DFT results

- ZnCd<sub>2</sub>Te<sub>3</sub> (Cc, No. 9): r2SCAN+rVV10 calculated E<sub>g</sub>^dir (with SOC) 1.08 eV
- AlCu<sub>2</sub>BS<sub>4</sub> (I-4, No. 82), antisite Al on the Cu sublattice, site 2a at 0 0 0: r2SCAN with HSE06 band edges (remark: further charges may be stable) zero-phonon line (ZPL) for hole capture at q = 0 1.63 eV, lattice reorganization energy λ (h⁺ capture, initial q = 0) 0.57 eV, average vibrational quantum for hole capture by a center of charge 0 38 meV, Huang–Rhys factor (lower bound) for hole capture in the 0 charge state 15.2, crossing-point barrier for nonradiative multiphonon hole capture by the center in charge state 0 0.48 eV, luminescence peak if a centre of charge 0 captures a hole radiatively 1.05 eV
- CuMn<sub>3</sub>P<sub>4</sub>O<sub>16</sub> (Pm, No. 6), (011) slab, O-terminated, with O, P, 2 O and Cu beneath and, on the other side, O-terminated, with O, P, 2 O and Mn beneath: DFT-r2SCAN mean specific surface energy 0.80 J m-2, directionally averaged mean tensile surface stress f -1.8 N/m
- RhTe<sub>6</sub>I<sub>3</sub> (R-3c, No. 167), I vacancy: DFT-HSE06 donor level (+1/0) above E<sub>v</sub> 1.04 eV, donor level (+1/0) below E<sub>c</sub> 0.39 eV, acceptor level (0/−1) above E<sub>v</sub> 1.15 eV, acceptor level (0/−1) below E<sub>c</sub> 0.28 eV
- Pt0.25Ni0.75Te2 (P-3m1), random alloy: r2SCAN+rVV10 mean nearest-neighbour Pt–Te distance 2.68 Å, mean nearest-neighbour Ni–Te distance 2.59 Å
- (010)-oriented orthorhombic Y2MnS4 surface (Cmc2_1), top layer S, then S and Y: DFT-r2SCAN surface relaxation Δz of the outer S atoms (relative to the slab center, outward positive) -0.14 Å
- WBi<sub>6</sub>O<sub>12</sub> (R-3, No. 148), (14-50) slab, terminated by 2 Bi (out of Bi<sub>6</sub>WO<sub>4</sub>), with 2 O, 2 O, Bi<sub>4</sub>WO<sub>4</sub> (out of Bi<sub>6</sub>WO<sub>4</sub>) and 2 O beneath, from the bulk band edges: DFT-HSE06 CBM depth below vacuum 1.80 eV
- PZT 25/75 (Pb<sub>4</sub>ZrTi<sub>3</sub>O<sub>12</sub>) (I4mm, No. 107): DFT-r2SCAN formation energy from the elements -2.58 eV per atom
- In<sub>0.25</sub>Fe<sub>1.75</sub>O<sub>3</sub> (R-3c, No. 167), substitutionally disordered alloy: r2SCAN+U V/N 10.5 Å³/atom
- MgGa4O7 (C2/c), F on O's site, site 8f at 0.1 0.24 0.61: DFT-HSE06 transition level (+1/−1) above E<sub>v</sub> 4.23 eV, transition level (+1/−1) below E<sub>c</sub> 0.27 eV
- B-tantalum pentoxide (C2/c, No. 15), Mg at an interstitial site: DD-RSH-CAM (remark: further charges may be stable) free-to-bound emission linewidth at 300 K (hole capture in charge state +1) 0.65 eV
- Bi2O2S (Pnnm), neutral O vacancy, O-rich: DFT-r2SCAN E<sub>form</sub> 3.32 eV
- In<sub>4</sub>Bi<sub>2</sub>S<sub>9</sub> (P-3c1, No. 165), Cr-for-In substitution, site 4d at 1/3 2/3 0.02: r2SCAN with HSE06 band edges (remark: further charges may be stable) free-to-bound emission linewidth at 300 K (hole capture in charge state -1) 0.32 eV
- Cu<sub>2</sub>SrGe<sub>2</sub> (I4/mmm, No. 139), (101) slab, Sr-terminated, with Cu beneath and, on the other side, Cu-terminated, with Ge beneath: DFT-r2SCAN mean specific surface energy 1.13 J m-2, directionally averaged mean tensile surface stress f 0.7 N/m
- LaY3O6 (C2), Y vacancy, site 4c at 0.25 0.03 0.53, in the growth that favours it most: r2SCAN with HSE06 band edges E<sub>form</sub> at the VBM (q = +3) 2.88 eV, E<sub>form</sub> at the VBM (q = +2) 3.60 eV, E<sub>form</sub> at the VBM (q = 0) 5.13 eV, E<sub>form</sub> at the VBM (q = -2) 8.36 eV, E<sub>form</sub> at the VBM (q = -3) 10.06 eV
- BiAgCa (P6<sub>3</sub>mc, No. 186), antisite Ag on the Ca sublattice, in the growth that favours it most: r2SCAN+rVV10 with HSE06 band edges E<sub>form</sub> at the VBM (q = 0) 0.43 eV, E<sub>form</sub> at the VBM (q = -1) 0.44 eV, E<sub>form</sub> at the VBM (q = -2) 0.86 eV, E<sub>form</sub> at the VBM (q = -3) 1.46 eV
- Cr<sub>2</sub>FeTe<sub>4</sub> (C2/m, No. 12), (001) slab, terminated by a half layer of Cr, with Te beneath: DFT-r2SCAN WF 4.66 eV
- cesium cadmium bromide (CsCdBr<sub>3</sub>) (P6<sub>3</sub>/mmc, No. 194), antisite Cs on the Cd sublattice, in the growth that favours it most: r2SCAN+rVV10 with HSE06 band edges (remark: further charges may be stable) E<sub>form</sub> at the VBM (q = 0) 2.26 eV, E<sub>form</sub> at the VBM (q = -1) 3.59 eV
- Ga<sub>2</sub>MgBa<sub>2</sub>P<sub>4</sub> (C2/m, No. 12), antisite Ga on the Mg sublattice: DFT-HSE06 donor level (+1/0) above E<sub>v</sub> 0.90 eV, donor level (+1/0) below E<sub>c</sub> 0.01 eV
- tetragonal beta-bismuth oxide, H at an interstitial site: DFT-HSE06 donor level (+1/0) above E<sub>v</sub> 2.68 eV, donor level (+1/0) below E<sub>c</sub> 0.00 eV
- hafnium trisulfide (HfS<sub>3</sub>) (P2<sub>1</sub>/m, No. 11), neutral S vacancy, site 2e at 0.03 0.25 0.83, S-rich: r2SCAN+rVV10 E<sub>form</sub> 0.50 eV
- GaRhFeTi (F-43m, No. 216), (100) slab, TiGa-terminated, with FeRh beneath and, on the other side, FeRh-terminated, with TiGa beneath: DFT-r2SCAN mean specific surface energy 2.38 J m-2, directionally averaged mean tensile surface stress f 3.3 N/m
- KNaLaNbO5 (P4/nmm), interstitial H, in the growth that favours it most: r2SCAN with HSE06 band edges midgap formation energy 0.60 eV
- palladium thiophosphate (Pd<sub>3</sub>P<sub>2</sub>S<sub>8</sub>) (P-3m1, No. 164), neutral P vacancy, P-rich: r2SCAN+rVV10 (remark: ends as S on P's site beside a vacancy of S) E<sub>form</sub> 2.44 eV
- rubidium tetrachlorocobaltate (Rb<sub>2</sub>CoCl<sub>4</sub>) (Pnma, No. 62), (001) slab, Rb-terminated, with 2 Cl, pattern: 1 of 2 that end so beneath, from the bulk band edges: DFT-HSE06 VBM depth below vacuum 6.61 eV
- bismuth copper oxyselenide (BiCuOSe) (P4/nmm, No. 129), Pb-for-Bi substitution: r2SCAN with HSE06 band edges acceptor level (0/−1) above E<sub>v</sub> 0.00 eV, acceptor level (0/−1) below E<sub>c</sub> 1.13 eV
- HgAg<sub>2</sub>SiS<sub>4</sub> (I-42m, No. 121), Li-for-Hg substitution, in the growth that favours it most: r2SCAN with HSE06 band edges midgap formation energy 0.14 eV
- zinc selenite (ZnSeO<sub>3</sub>) (Pnma, No. 62), S-for-O substitution, site 8d at 0.19 0.08 0.37: DFT-HSE06 (remark: further charges may be stable) transition level (0/−4) above E<sub>v</sub> 4.02 eV, transition level (0/−4) below E<sub>c</sub> 1.16 eV
- MoTi<sub>5</sub>C<sub>6</sub> (C2/m, No. 12), (131) slab, MoTi5C6-terminated, with MoTi5C6 beneath: DFT-r2SCAN surface relaxation Δz of the outer Ti atoms (relative to the slab center, outward positive) -0.09 Å, surface relaxation Δz of the outer C atoms (relative to the slab center, outward positive) 0.02 Å, surface relaxation Δz of the outer Mo atoms (relative to the slab center, outward positive) -0.18 Å
- filled skutterudite Pt<sub>4</sub>BaGe<sub>12</sub>, neutral Pt vacancy, Pt-rich: DFT-r2SCAN (remark: ends as Ge on Pt's site beside a vacancy of Ge) E<sub>form</sub> 2.30 eV
- Ti3Cu4 (I4/mmm), neutral Cu vacancy, site 4e at 0 0 0.43, Cu-rich: DFT-r2SCAN E<sub>form</sub> 1.39 eV
- CsSm(CO3)2 (C2/c), Sm on Cs's site: r2SCAN with HSE06 band edges (remark: further charges may be stable; 4f levels left out) transition level (+2/0) above E<sub>v</sub> 3.72 eV, transition level (+2/0) below E<sub>c</sub> 2.32 eV